Task: estimate the r2SCAN+rVV10 result for the etch step F2(g) → F (on a further Si and a further Si) + F (on a further Si), with the surface's Si-Si parted (the first reaction of F2 near the C-Si back bond of (*Si)CF3; once the site has reacted with 2 F2; C in place of the reacting Si atom) on F-terminated Si(100)-(2×1) (one F per dimer atom) (1.18 nm² cell) (remark: its k-points omit Γ, so the gap may be too wide).
Answer: slab HOMO energy vs. vacuum before the reaction step -6.85 eV and lowest unoccupied level of the slab relative to the vacuum level before reaction -5.26 eV